YCu4As2 (P42/mnm) was studied in PET-OMAD-S (machine-learned potential), where its frequency of the lowest Γ-point optical mode (negative values denote imaginary frequencies) equals 79.38 cm^-1.

The (010) facet of Ti3Pt2NiSi3 (Imm2) (12.2 Å film) was studied in BEEF-vdW, where its calculated bandgap equals 0.26 eV.

The (100) facet of TaNi4Ga (C2/m) (8.5 Å film) was studied in r2SCAN+rVV10, where its surface energy σ equals 2.27 J m⁻².

Within DFT-PBEsol, the (11-20) facet of Rb2MnHgCl6 (R-3) (10.9 Å film) (remark: not the ground state) is found to have an electron affinity χ of 4.54 eV.

Within r2SCAN+D3(BJ), a neutral vacancy on the S sublattice (site 2 of 2) in ordered AlSCl0.5Br0.5 (Cm) (36-atom cell, from the pure elements) is found to have a defect formation energy of 4.22 eV.

BaAu2GaAl (I-4m2) was studied in DFT-r2SCAN, where its lattice constant a equals 4.490 Å, its c-axis length equals 11.54 Å, its theoretical density equals 8.966 g/cm^3, its mean nearest-neighbor separation equals 2.794 Å and its minimum atomic pair distance r_min equals 2.608 Å.

A Co atom occupying a Pt lattice site in Mg2Sc3Pt3 (P63/mcm) (1 in 12) was studied in DFT-r2SCAN, where its DOS near E_F (about ±0.4 eV) equals 0.658 states/eV per atom.

A Sc atom occupying a Sn lattice site in stannite Cu2CdSnSe4 (1 in 4) was studied in DFT-HSE06, where its calculated highest occupied to lowest unoccupied eigenvalue gap equals 0.000 eV.

Within r2SCAN+SOC, Zn substituting for In in HgInCl (I4/mmm) (1 in 10) is found to have a DOS near E_F (about ±0.4 eV) of 0.112 states/eV per atom.

Within EAM (force field), the (10-10) facet of Ta4W2Mo3 (P-3m1) (3.9 Å film) is found to have a surface energy σ of 2.63 J m⁻².

Within r2SCAN+rVV10, S substituting for O in a sheet of NiO2 (1 in 24) (remark: doubtful) is found to have an electron affinity χ of 6.56 eV.

A neutral vacancy on the Sc sublattice in ScZrZn2 (Fm-3m) (32-atom cell) was studied in HSE12s, where its DOS near E_F (about ±0.4 eV) equals 0.648 states/eV per atom.

The (10-10) facet of Cs2KI3 (P-3m1) (13.6 Å film) was studied in DFT-PBEsol, where its surface energy σ equals 0.20 J m⁻².

A neutral O interstitial defect in Sc6AsP2Sb3 (C2/m) (36-atom cell) was studied in DFT-HSE06, where its DOS near E_F (about ±0.4 eV) equals 0.166 states/eV per atom.

The (10-10) surface of Ca3Au2AgIn3 (P-62m) (6.8 Å film) was studied in DFT-HSE06, where its calculated bandgap equals 0.00 eV.

Within DFT-r2SCAN, the (001) facet of ScNiAl2 (Cmcm) (13.3 Å film) is found to have a DOS near E_F (about ±0.2 eV) of 0.471 states/eV per atom.

MoFe2Pt3 (P4/mmm) was studied in DFT-PBEsol, where its DOS near E_F (about ±0.2 eV) equals 0.661 states/eV per atom, its spin polarisation near the Fermi level equals -13.72 % and its largest atomic spin magnetic moment equals 2.931 μ_B.

Within SevenNet-l3i5+D3(BJ) (machine-learned potential), half-Heusler TiIrAs (F-43m) is found to have a Hill shear modulus of 34.72 GPa, an aggregate Young's modulus Y (VRH) of 97.41 GPa, an elastic constant C11 of 185.0 GPa, an elastic constant C12 of 158.2 GPa, an elastic constant C44 of 64.22 GPa and a polycrystalline Poisson's ratio ν (Hill average) of 0.403.

Within DFT-PBEsol, Zr4Co3NiGe4 (I-42m) is found to have a DOS near E_F (about ±0.4 eV) of 0.753 states/eV per atom, a spin polarisation near the Fermi level of -1.24 %, a largest atomic spin magnetic moment of 0.198 μ_B and a ΔE_mix vs. P4/nmm ZrCoGe and P4/nmm ZrNiGe of 8.161 meV/atom.

The (110) surface of ScAuZnIn (F-43m) (9.4 Å film) was studied in optB88-vdW, where its work function Φ equals 4.44 eV.

Within DFT-r2SCAN, Pb substituting for Ag in SrAu2Ag2 (I4/mmm) (1 in 10) (remark: doubtful) is found to have a ΔE_sub of 0.01 eV.

The (11-20) facet of PtAuAg2 (P-6m2) (8.4 Å film) was studied in DFT-PBEsol, where its DOS near E_F (about ±0.2 eV) equals 0.561 states/eV per atom.

Ni2Sn (P63/mmc) was studied in MACE-MPA-0 (machine-learned potential), where its frequency of the lowest Γ-point optical mode (negative values denote imaginary frequencies) equals 18.99 cm^-1.

ordered Al0.75Ga0.25P0.75Sb0.25 (Amm2) was studied in DFT-PBEsol, where its conduction-band effective mass equals 0.30 mₑ.